HSE06 predicts that an N dangling bond (backed by two Si and one Ga) near the interface of Si3N4 on the polar faces of GaN (1.5 Å into the amorphous Si3N4 from interface 1, the Ga face, (0001), of GaN against Si3N4, total charge 0, reaction: N-H + H′2 → N-H′ + HH′) (remark: one path at one site in one model; not checked against measurements) has an ETS − EIS of 1.47 eV, a back-reaction barrier, Eb,rev of 1.47 eV and an energy difference between final and initial states, E_f − Ei of 0.00 eV.